DFT results

Within HISS, an O vacancy with added S near the interface of amorphous Al2O3 on bixbyite In2O3(001) (0.0 Å into the bixbyite In2O3 from interface 1) (remark: one site in one model; shallow levels aren't counted) is found to have a stable charge across the gap of bixbyite In2O3 of 0.00 e.